{"formula": "zinc-blende GaAs", "sg": "F-43m", "case": "As on Ga's site next to S on As's site, charge +1, atom: As with 3 As at 2.48 to 2.49 Å and 1 S at 3.05 Å, part of the defect", "xc": "PBEsol ΔSCF on r2SCAN geometries", "remark": "such values missed their lab check; one k-point can split like atoms by about 0.3 eV; less sure, as charge may have moved towards the hole", "As 3d binding energy shift with respect to the pristine bulk [eV]": 1.01}